Calculated properties

Formula & Symmetry & System & Theory & Remark & Result \\
\hline
nickel monoaluminide & Pnma, No. 62 & - & PW91 & - & electronic DOS in a window of about ±0.2 eV centered on the Fermi energy 0.381 states/eV per atom \\
AuTe₂Cl & No. 63 & pressurized to 2 GPa & DFT-PBEsol & doubtful & electronic DOS in a window of about ±0.2 eV centered on the Fermi energy 0.086 states/eV per atom \\
beta-molybdenum digermanide & - & +1% biaxial strain in the (001) plane, other dimensions held & DFT-PBEsol & - & electronic DOS in a window of about ±0.2 eV centered on the Fermi energy 0.233 states/eV per atom; average band velocity magnitude at E$_F$ 3.893 10⁵ m/s; E$_{strain}$ 3.828 meV/atom; average in-plane stress (tensile positive) 4.254 GPa \\
HfSnSe$_2$Te$_2$ & Pm, No. 6 & -1.2% biaxial strain in the (100) plane & DFT (LDA) & - & electronic DOS in a window of about ±0.2 eV centered on the Fermi energy 0.223 states/eV per atom \\
TiCoSi & P$\bar{6}$2m, No. 189 & +1% biaxial strain in the (0001) plane & revPBE & - & electronic DOS in a window of about ±0.2 eV centered on the Fermi energy 0.883 states/eV per atom; E$_{strain}$ 2.840 meV/atom; average in-plane stress (tensile positive) 2.374 GPa \\
TaMo2W4Al & P4/mmm & - & LDA (VWN) & - & electronic DOS in a window of about ±0.2 eV centered on the Fermi energy 0.768 states/eV per atom \\
TaWMo & Fmm2, No. 42 & +3% biaxial strain in the (001) plane, other dimensions held & DFT-PBE & - & electronic DOS in a window of about ±0.2 eV centered on the Fermi energy 0.529 states/eV per atom; average band velocity magnitude at E$_F$ 6.763 10⁵ m/s; E$_{strain}$ 48.12 meV/atom; average in-plane stress (tensile positive) 14.53 GPa \\
Pd3Ni3GeSi2 & P-6 & +0.5% biaxial strain in the (0001) plane & DFT-PBEsol & - & electronic DOS in a window of about ±0.2 eV centered on the Fermi energy 0.269 states/eV per atom \\
Nb2S5 & I4/mmm & - & DFT-PBE & - & electronic DOS in a window of about ±0.2 eV centered on the Fermi energy 0.434 states/eV per atom \\
HfAl & P-6m2 & on the lattice of TiAl & DFT-PBEsol & - & electronic DOS in a window of about ±0.2 eV centered on the Fermi energy 0.951 states/eV per atom; average band velocity magnitude at E$_F$ 4.149 10⁵ m/s \\
NiCu & P$\bar{6}$m2, No. 187 & - & DFT-PBE & doubtful & electronic DOS in a window of about ±0.2 eV centered on the Fermi energy 0.870 states/eV per atom; degree of spin polarisation around E$_F$ -29.99 % \\
hafnium(III) nitride & P6$_3$/mmc, No. 194 & - & DFT-PBE & - & electronic DOS in a window of about ±0.2 eV centered on the Fermi energy 0.364 states/eV per atom; average band velocity magnitude at E$_F$ 5.671 10⁵ m/s \\
SnMoSe4 & P-6m2 & -2% biaxial strain in the (0001) plane & DFT (LDA) & - & electronic DOS in a window of about ±0.2 eV centered on the Fermi energy 0.374 states/eV per atom \\
PbGe & P6$_3$mc, No. 186 & +1.5% biaxial strain in the (11-20) plane & rVV10 & - & electronic DOS in a window of about ±0.2 eV centered on the Fermi energy 0.254 states/eV per atom; average band velocity magnitude at E$_F$ 4.907 10⁵ m/s; E$_{strain}$ 3.231 meV/atom; average in-plane stress (tensile positive) 0.963 GPa \\
Mo$_3$Mn$_3$IrCo & Pm, No. 6 & on the lattice of Mo3Mn3IrPt & DFT-PBE & doubtful & electronic DOS in a window of about ±0.2 eV centered on the Fermi energy 1.109 states/eV per atom; degree of spin polarisation around E$_F$ -9.63 %; largest single-site spin moment (m$_{max}$) 2.438 μB \\
Ag3Cu3Sn2 & Pmm2 & at 2.5 GPa & PW91 & - & electronic DOS in a window of about ±0.2 eV centered on the Fermi energy 0.267 states/eV per atom \\